First-principles data

amorphous Ga-Zn oxide (Ga:Zn = 1:5), O atom (neighbours Ga at 1.85 Å (which has 4 O), Zn at 1.97 Å (4 O), Zn at 2.00 Å (3 O), Zn at 2.41 Å (5 O); 3.09 Å from the defect) at an O vacancy (charge +1; the missing O was bonded to 4 Zn; nearest metals Zn at 1.5 Å, Zn at 2.0 Å, Zn at 2.0 Å, Zn at 2.9 Å and Zn at 3.5 Å) / r2SCAN (remark: not checked against measurements; a learned potential made the glass; this form is never the stable one in HSE06) / isotropic ¹⁷O hyperfine coupling: -18.2 MHz / principal ¹⁷O hyperfine value (smallest in size): -10.7 MHz / principal ¹⁷O hyperfine value (middle in size): -10.8 MHz / principal ¹⁷O hyperfine value (largest in size): -33.1 MHz
clean (0001) surface of cobalt, reaction [C5H7O2]* + HfCl4 → Cl* + [C5H7O2]HfCl3* at a full inhibitor layer of acetylacetone (enol) (bound by Hacac → C5H7O2* + ½ H2; 2.7 per nm²), less one molecule per cell,, supercell area 1.47 nm², p_gas = 10 Pa / transition-state theory on optB88-vdW//r2SCAN+rVV10 (remark: not checked against measurements; a higher saddle may lie on the way; from a constrained structure, not a true saddle; with estimated vibrations) / log10 of the forward rate per site in s⁻¹, ignoring the reverse reaction (250 °C): 4.1